## (112̄0) face of alpha-AlF₃, ligand transfer F* + SiCl2(CH3)2 → Cl* + SiFCl(CH3)2, which hands Cl to a top Al atom (originally bonded to 5 F), 1.39 nm² cell
HSE06-D3(BJ)//r²SCAN+rVV10 results
remark: not checked against measurements
energy of the most strongly bound state found (relative to the separated reactants): -1.46 eV
reaction energy (from the most strongly bound state found to the separated products): 1.27 eV

## 5-coordinated surface site of ScF₃ (100), ligand transfer F* + SiCl(CH3)3 → Cl* + SiF(CH3)3, which hands Cl to a top Sc atom (originally bonded to 5 F), 1.62 nm² cell
ωB97M-V//r²SCAN+rVV10 results
remark: not checked against measurements
energy of the most strongly bound state found (relative to the separated reactants): -1.79 eV
reaction energy (from the most strongly bound state found to the separated products): 1.40 eV

## 5-coordinated surface site of GaF₃ (011̄2), ligand transfer F* + SiHCl(CH3)2 → H* + SiFCl(CH3)2, which hands H to a top Ga atom (originally bonded to 5 F), 2.01 nm² cell
rev-vdW-DF2//r²SCAN+rVV10 results
remark: not checked against measurements
energy of the most strongly bound state found (relative to the separated reactants): -1.39 eV
reaction energy (from the most strongly bound state found to the separated products): 1.10 eV

## fluorinated α-phase Al₂O₃(0001) with 10.2 F per square nanometre, ligand transfer F* + AlCl(CH3)2 → CH3* + AlFCl(CH3), which hands CH3 to a top Al atom (originally bonded to 2 O and 2 F), 1.37 nm² cell
RPBE//r²SCAN+rVV10 results
remark: not checked against measurements; the starting site has a lower form
energy of the most strongly bound state found (relative to the separated reactants): -1.18 eV
reaction energy (from the most strongly bound state found to the separated products): 0.95 eV

## InF3(01-12), ligand transfer F* + AlCl(CH3)2 → Cl* + AlF(CH3)2, which hands Cl to a top In atom (originally bonded to 6 F; already with 1 Cl in place of as many F), 1.17 nm² cell
HSE06-D3(BJ)//r²SCAN+rVV10 results
remark: not checked against measurements
energy of the most strongly bound state found (relative to the separated reactants): -2.59 eV

## a-HfO₂ with an areal fluorine density of 6.7×10¹⁴ cm⁻², ligand transfer F* + AlCl(CH3)2 → CH3* + AlFCl(CH3), which hands CH3 to a top Hf atom (originally bonded to 5 F and 1 O), 1.19 nm² cell
rev-vdW-DF2//r²SCAN+rVV10 results
remark: not checked against measurements; one patch of a glass that a learned potential made; the surface is metastable, as it has a lower form
energy of the most strongly bound state found (relative to the separated reactants): -1.74 eV
reaction energy (from the most strongly bound state found to the separated products): 2.08 eV

## ZnF₂(110) surface, ligand transfer F* + SOCl2 → Cl* + SOFCl, which hands Cl to a top Zn atom (originally bonded to 5 F), 1.65 nm² cell
RPBE//r²SCAN+rVV10 results
remark: not checked against measurements
energy of the most strongly bound state found (relative to the separated reactants): 0.08 eV
reaction energy (from the most strongly bound state found to the separated products): -0.18 eV

## ZrF₄(100) in the β phase, ligand transfer F* + SiCl(CH3)3 → Cl* + SiF(CH3)3, which hands Cl to a top Zr atom (originally bonded to 6 F), 1.54 nm² cell
r²SCAN+rVV10 results
remark: not checked against measurements
energy of the most strongly bound state found (relative to the separated reactants): -1.35 eV
reaction energy (from the most strongly bound state found to the separated products): 1.21 eV

## LaF3(0001), ligand transfer F* + SiBr(CH3)3 → Br* + SiF(CH3)3, which hands Br to a top La atom (originally bonded to 9 F), 1.33 nm² cell
RPBE//r²SCAN+rVV10 results
remark: not checked against measurements
energy of the most strongly bound state found (relative to the separated reactants): -0.20 eV
reaction energy (from the most strongly bound state found to the separated products): -0.12 eV

## HfF₄(100) surface with one added formula unit of HfF₄, ligand transfer F* + SiHCl(CH3)2 → Cl* + SiHF(CH3)2, which hands Cl to the added Hf atom (originally bonded to 6 F), 1.52 nm² cell
RPBE//r²SCAN+rVV10 results
remark: not checked against measurements
energy of the most strongly bound state found (relative to the separated reactants): 0.31 eV
reaction energy (from the most strongly bound state found to the separated products): -0.31 eV

## amorphous AlOF, ligand transfer F* + AlH(CH3)2 → H* + AlF(CH3)2, which hands H to a top Al atom (originally bonded to 4 F and 2 O), 1.39 nm² cell
ωB97M-V//r²SCAN+rVV10 results
remark: not checked against measurements; one site of one small amorphous model; the starting site has a lower form
energy of the most strongly bound state found (relative to the separated reactants): -2.25 eV